Simulation summary

| formula | system | theory | remark | energy referenced to the average over O sites, charge +1 [eV] |
|---|---|---|---|---|
| amorphous indium gallium zinc oxide (In:Ga:Zn = 5:1:6 in atomic ratio) with interstitial hydrogen | site-averaged, O coordination: 1 In + 1 Ga + 2 Zn | DFT (r2SCAN) | a learned potential made the glass; not checked against measurements | 0.26 |
| amorphous indium gallium zinc oxide (In:Ga:Zn = 1:2:1 in atomic ratio) with interstitial hydrogen | mean over O[2In+1Zn] environments | DFT (r2SCAN) | a learned potential made the glass; not checked against measurements | -0.32 |